Computed values

| Crystal | Symmetry | Case | Theory | Remark | Result |
|---|---|---|---|---|---|
| KBiTe2 | R-3m | - | GW (G0W0@PBE) | - | calculated band gap 1.64 eV |
| monoclinic InGaNAs | Pm | under uniaxial strain of +1% in the [010] direction, other dimensions fixed | r2SCAN+rVV10 | - | calculated band gap 0.00 eV |
| trigonal ordered Ge0.875Si0.125 | P3m1 | - | PBEsol | doubtful: the gap is so narrow that the bands may be crossed or inverted | calculated band gap 0.06 eV |
| rhombohedral ordered Sc0.5Al0.5N | R-3m | - | r2SCAN+D3(BJ)-ATM | - | formation energy -1.79 eV per atom |
| orthorhombic RhNiCuAl3 | Cmcm | - | LDA | - | density of states within about 0.4 eV of the Fermi level 0.375 states/eV per atom |
| tetragonal LiAlCl4 | P-42c | - | PBEsol0 | - | calculated band gap 7.62 eV |
| cubic ReRu2Si | Fm-3m | - | r2SCAN | - | density of states within about 0.2 eV of the Fermi level 0.821 states/eV per atom; mean Fermi velocity 2.543 10⁵ m/s; spin polarisation near the Fermi level 87.90 %; largest spin moment on one atom 1.446 μB |
| monoclinic MoMnB8 | P2/m | - | PBEsol | - | mean distance from the Mo site to its 12 nearest neighbours 2.249 Å |